First-principles data

Ta4NbBi (No. 38) by DFT-HSE06 => calculated energy gap 0.00 eV
TlKF2 (No. 166) by SCAN+rVV10 => enthalpy of formation -2.39 eV atom⁻¹
HgSnSeTe (No. 156) by DFT-PBEsol => density of electronic states g(E) within roughly 0.4 eV on either side of the Fermi level 0.235 states/eV per atom
Li4AgAu3S4 (No. 12) by WC (remark: doubtful: it includes the strain energy of another functional's geometry) => enthalpy of formation -0.69 eV atom⁻¹